DFT results

crystal, space group, case, method, remark, average DOS within approximately ±0.4 eV of the Fermi level [states/eV per atom]
BiCu4Mg, "F-43m, cubic", "manganese-on-copper substitution, site fraction 1/16", r2SCAN+rVV10, doubtful, 0.338
Au5Ta, "Amm2, orthorhombic", "hafnium-on-tantalum substitution, site fraction 1/6", MVS, -, 0.470